First-principles data

r²SCAN, averaged at 300 K run on NaMgCd3P3 (Cm) finished: mean hole mass = 0.35 mₑ
a calculation of effective masses (r²SCAN on HSE06's structure, without spin-orbit coupling) run on GaAsO4 (I-4) finished: mean hole mass = 9.20 mₑ, density-of-states mass of the electrons = 0.51 mₑ, electron mass in the lightest direction = 0.48 mₑ, electron mass in the heaviest direction = 0.54 mₑ, electrons' distance to the next band at their edge = 4.54 eV, density-of-states mass of the holes = 16.12 mₑ
a calculation of effective masses (r²SCAN on HSE06's structure, without spin-orbit coupling) run on Ba2PdTiO6 (Fm-3m) finished: mean hole mass = 3.719 mₑ, density-of-states mass of the electrons = 3.697 mₑ, electron mass in the lightest direction = 0.38 mₑ, electron mass in the heaviest direction = 0.38 mₑ, electrons' distance to the next band at their edge = 0.00 eV, density-of-states mass of the holes = 13.97 mₑ
r²SCAN, averaged at 300 K run on K2Ti(BO3)2 (R-3m) finished: mean hole mass = 1.66 mₑ
r²SCAN, averaged at 300 K run on LiHg2S2I (Cmc21) finished: mean hole mass = 0.577 mₑ
r²SCAN, averaged at 300 K run on K2InAlS4 (I-4) finished: mean hole mass = 1.63 mₑ
a calculation of effective masses (r²SCAN on HSE06's structure, without spin-orbit coupling) run on LiSbS2 (Cc) finished: mean hole mass = 0.32 mₑ, density-of-states mass of the electrons = 1.47 mₑ, electron mass in the lightest direction = 0.12 mₑ, electron mass in the heaviest direction = 3.92 mₑ, electrons' distance to the next band at their edge = 1.74 eV, density-of-states mass of the holes = 0.74 mₑ
r²SCAN+rVV10, averaged at 300 K run on In3AsTe2Br2 (P3m1) finished: mean hole mass = 0.91 mₑ
r²SCAN, averaged at 300 K run on AgLuSe2 (P212121) finished: mean hole mass = 0.62 mₑ
r²SCAN, averaged at 300 K run on ordered CrSe0.5S0.5 (C2) finished: mean hole mass = 1.35 mₑ
r²SCAN+rVV10, averaged at 300 K run on MgAl2S4 (R-3m) finished: mean hole mass = 2.35 mₑ
r²SCAN+D4, averaged at 300 K run on Bi2CdS4 (C2/m) finished: mean hole mass = 1.04 mₑ
r²SCAN+rVV10, averaged at 300 K run on Na2ZrO3 (C2/m) finished: mean hole mass = 4.33 mₑ
a calculation of effective masses (r²SCAN on HSE06's structure, without spin-orbit coupling) run on Mg2ZnO3 (P-3m1) finished: mean hole mass = 2.73 mₑ, density-of-states mass of the electrons = 0.34 mₑ, electron mass in the lightest direction = 0.34 mₑ, electron mass in the heaviest direction = 0.35 mₑ, electrons' distance to the next band at their edge = 3.47 eV, density-of-states mass of the holes = 4.50 mₑ
r²SCAN+D4, averaged at 300 K run on zinc blende CdSe finished: mean hole mass = 0.76 mₑ [measured: CdSe (P63mc): hole mass 0.6 m_e (density-of-states)]
r²SCAN+rVV10, averaged at 300 K run on ZnGeSbP (Pna21) finished: mean hole mass = 0.54 mₑ
r²SCAN+rVV10, averaged at 300 K run on Tl2BaBr4 (Pmmn) finished: mean hole mass = 0.88 mₑ
r²SCAN, averaged at 300 K run on Zn3Be2Te5 (C2) finished: mean hole mass = 0.512 mₑ
r²SCAN+rVV10, averaged at 300 K run on MgCd2TeO6 (P21/c) finished: mean hole mass = 2.78 mₑ
r²SCAN+D4, averaged at 300 K run on SbOI (P4/nmm) finished: mean hole mass = 0.82 mₑ
r²SCAN, averaged at 300 K run on HgV2O6 (C2/m) finished: mean hole mass = 3.55 mₑ
r²SCAN+rVV10, averaged at 300 K run on SiPCl (P-3m1) finished: mean hole mass = 0.91 mₑ
r²SCAN+rVV10, averaged at 300 K run on Ge3Te2I2 (R-3m) finished: mean hole mass = 0.17 mₑ
r²SCAN+D4, averaged at 300 K run on BiRhS (P213) finished: mean hole mass = 0.43 mₑ
r²SCAN+U+rVV10, averaged at 300 K run on SrMnBr4 (P2/m) finished: mean hole mass = 2.38 mₑ
a calculation of effective masses (r²SCAN on HSE06's structure, without spin-orbit coupling) run on LiZn2InS4 (I-42m) finished: mean hole mass = 0.95 mₑ, density-of-states mass of the electrons = 0.25 mₑ, electron mass in the lightest direction = 0.26 mₑ, electron mass in the heaviest direction = 0.27 mₑ, electrons' distance to the next band at their edge = 1.30 eV, density-of-states mass of the holes = 2.71 mₑ
r²SCAN, averaged at 300 K run on TlBiMo2O8 (I222) finished: mean hole mass = 0.94 mₑ
r²SCAN, averaged at 300 K run on CdZnGe2O6 (R3) finished: mean hole mass = 4.06 mₑ
r²SCAN+rVV10, averaged at 300 K run on SrMn2Sb2 (P-3m1) finished: mean hole mass = 0.42 mₑ
r²SCAN, averaged at 300 K run on Ag2SrSiS4 (I-42m) finished: mean hole mass = 0.472 mₑ
r²SCAN, averaged at 300 K run on BaGeN2 (Cmce) finished: mean hole mass = 1.38 mₑ
r²SCAN, averaged at 300 K run on orthorhombic Bi2SiO5 (Cmc21) finished: mean hole mass = 1.58 mₑ